Computed values

compound & case & functional & result \\
\hline
gaseous Nb(iBu)Cl4 & - & PBE0-D3(BJ) & magnitude of the dipole moment 2.76 D; energy of the highest occupied molecular orbital -7.98 eV; calculated ΔE$_{HOMO}$-LUMO 4.29 eV; zero-point energy (ZPE) 333.0 kJ mol⁻¹; S⦵(298 K) 486 J/(mol K); wavenumber of the strongest IR-active mode in the harmonic approximation 389 cm^-1 \\
isolated neutral Mg–Mo diatomic system & lowest electronic state found, positive if the Mo end is positive & scalar-relativistic r2SCAN & dipole moment at a separation of 0.5 Å 1.66 D; dipole moment at a separation of 0.6 Å 2.98 D; dipole moment at a separation of 0.7 Å 3.02 D; dipole moment at a separation of 0.8 Å 3.18 D; dipole moment at a separation of 0.9 Å 0.92 D; dipole moment at a separation of 1 Å 0.62 D \\